[r2SCAN meta-GGA] amorphous Ca55Al45 (remark: a learned potential made the glass; this method failed its lab check): total thermal conductivity (600 K) = 6.36 W/(m K)
[r2SCAN meta-GGA] amorphous Zr62Si38 (remark: a learned potential made the glass; this method failed its lab check): total thermal conductivity (100 K) = 1.51 W/(m K), total thermal conductivity (150 K) = 2.13 W/(m K), total thermal conductivity (200 K) = 2.73 W/(m K), total thermal conductivity (250 K) = 3.31 W/(m K), total thermal conductivity (400 K) = 5.05 W/(m K), total thermal conductivity (500 K) = 6.22 W/(m K)
[r2SCAN meta-GGA] a-Al23Cu24Ni41P12 (remark: a learned potential made the glass; this method failed its lab check): total thermal conductivity (100 K) = 2.17 W/(m K), total thermal conductivity (150 K) = 3.10 W/(m K), total thermal conductivity (200 K) = 3.97 W/(m K), total thermal conductivity (250 K) = 4.83 W/(m K), total thermal conductivity (400 K) = 7.36 W/(m K), total thermal conductivity (500 K) = 9.01 W/(m K)
[r2SCAN meta-GGA] a-Al27Nb18Ti55 (remark: a learned potential made the glass; some cells are partly ordered; this method failed its lab check): total thermal conductivity (600 K) = 8.88 W/(m K)
[r2SCAN meta-GGA] melt-quenched amorphous W0.5Si0.1B0.4 (remark: a learned potential made the glass; this method failed its lab check): total thermal conductivity (600 K) = 8.69 W/(m K)
[r2SCAN meta-GGA] amorphous Zr50N40Ta10 (remark: a learned potential made the glass; some cells are partly ordered; this method failed its lab check): total thermal conductivity (600 K) = 5.87 W/(m K)
[r2SCAN meta-GGA] melt-quenched amorphous B40Ni52P8 (remark: a learned potential made the glass; this method failed its lab check): total thermal conductivity (600 K) = 8.32 W/(m K)
[r2SCAN meta-GGA] a-Ir5W28Zr67 (remark: a learned potential made the glass; some cells are partly ordered; this method failed its lab check): total thermal conductivity (600 K) = 10.5 W/(m K)
[r2SCAN meta-GGA] melt-quenched amorphous N39W56Zr5 (remark: a learned potential made the glass; this method failed its lab check): total thermal conductivity (100 K) = 1.26 W/(m K), total thermal conductivity (150 K) = 1.78 W/(m K), total thermal conductivity (200 K) = 2.27 W/(m K), total thermal conductivity (250 K) = 2.77 W/(m K), total thermal conductivity (400 K) = 4.27 W/(m K), total thermal conductivity (500 K) = 5.29 W/(m K)
[r2SCAN meta-GGA] a-Al18Ti19W63 (remark: a learned potential made the glass; some cells are partly ordered; this method failed its lab check): total thermal conductivity (600 K) = 9.51 W/(m K)
[r2SCAN meta-GGA] a-B8Ni7Si23Ta62 (remark: a learned potential made the glass; this method failed its lab check): total thermal conductivity (100 K) = 1.57 W/(m K), total thermal conductivity (150 K) = 2.23 W/(m K), total thermal conductivity (200 K) = 2.88 W/(m K), total thermal conductivity (250 K) = 3.52 W/(m K), total thermal conductivity (400 K) = 5.48 W/(m K), total thermal conductivity (500 K) = 6.79 W/(m K)
[r2SCAN meta-GGA] a-Al13Cu64La23 (remark: a learned potential made the glass; this method failed its lab check): total thermal conductivity (600 K) = 10.6 W/(m K)
[r2SCAN meta-GGA] amorphous Ca60Al20Ga20 (remark: a learned potential made the glass; this method failed its lab check): total thermal conductivity (100 K) = 1.19 W/(m K), total thermal conductivity (150 K) = 1.66 W/(m K), total thermal conductivity (200 K) = 2.12 W/(m K), total thermal conductivity (250 K) = 2.57 W/(m K), total thermal conductivity (400 K) = 3.96 W/(m K), total thermal conductivity (500 K) = 4.92 W/(m K)
[r2SCAN meta-GGA] amorphous Ni44P25Pt16Au15 (remark: a learned potential made the glass; this method failed its lab check): total thermal conductivity (100 K) = 1.76 W/(m K), total thermal conductivity (150 K) = 2.52 W/(m K), total thermal conductivity (200 K) = 3.26 W/(m K), total thermal conductivity (250 K) = 4.00 W/(m K), total thermal conductivity (400 K) = 6.25 W/(m K), total thermal conductivity (500 K) = 7.77 W/(m K)
[r2SCAN meta-GGA] amorphous Ca70Mg30 (remark: a learned potential made the glass; this method failed its lab check): total thermal conductivity (100 K) = 4.33 W/(m K), total thermal conductivity (150 K) = 6.37 W/(m K), total thermal conductivity (200 K) = 8.39 W/(m K), total thermal conductivity (250 K) = 10.4 W/(m K), total thermal conductivity (400 K) = 16.2 W/(m K), total thermal conductivity (500 K) = 19.8 W/(m K)
[r2SCAN meta-GGA] melt-quenched amorphous Hf35N5Ta60 (remark: a learned potential made the glass; some cells are partly ordered; this method failed its lab check): total thermal conductivity (600 K) = 9.75 W/(m K)
[r2SCAN meta-GGA] a-Al21W58Zr21 (remark: a learned potential made the glass; this method failed its lab check): total thermal conductivity (100 K) = 1.79 W/(m K), total thermal conductivity (150 K) = 2.55 W/(m K), total thermal conductivity (200 K) = 3.29 W/(m K), total thermal conductivity (250 K) = 4.02 W/(m K), total thermal conductivity (400 K) = 6.24 W/(m K), total thermal conductivity (500 K) = 7.75 W/(m K)
[r2SCAN meta-GGA] amorphous Ca59Zr20Mg16P5 (remark: a learned potential made the glass; the alloy has partly unmixed; this method failed its lab check): total thermal conductivity (600 K) = 10.7 W/(m K)
[r2SCAN meta-GGA] a-Al19Ti31Zr50 (remark: a learned potential made the glass; this method failed its lab check): total thermal conductivity (600 K) = 9.32 W/(m K)
[r2SCAN meta-GGA] a-Zr0.8Cu0.2 (remark: a learned potential made the glass; this method failed its lab check): total thermal conductivity (600 K) = 10.2 W/(m K)
[r2SCAN meta-GGA] melt-quenched amorphous N29Ta71 (remark: a learned potential made the glass; some cells are partly ordered; this method failed its lab check): total thermal conductivity (100 K) = 1.54 W/(m K), total thermal conductivity (150 K) = 2.16 W/(m K), total thermal conductivity (200 K) = 2.77 W/(m K), total thermal conductivity (250 K) = 3.37 W/(m K), total thermal conductivity (400 K) = 5.21 W/(m K), total thermal conductivity (500 K) = 6.45 W/(m K)
[r2SCAN meta-GGA] amorphous W78Ti22 (remark: a learned potential made the glass; some cells are partly ordered; this method failed its lab check): total thermal conductivity (100 K) = 2.08 W/(m K), total thermal conductivity (150 K) = 2.96 W/(m K), total thermal conductivity (200 K) = 3.82 W/(m K), total thermal conductivity (250 K) = 4.67 W/(m K), total thermal conductivity (400 K) = 7.24 W/(m K), total thermal conductivity (500 K) = 9.00 W/(m K)
[r2SCAN meta-GGA] amorphous W56N39Pd5 (remark: a learned potential made the glass; this method failed its lab check): total thermal conductivity (600 K) = 6.49 W/(m K)
[r2SCAN meta-GGA] a-Al18W28Zr54 (remark: a learned potential made the glass; this method failed its lab check): total thermal conductivity (600 K) = 9.75 W/(m K)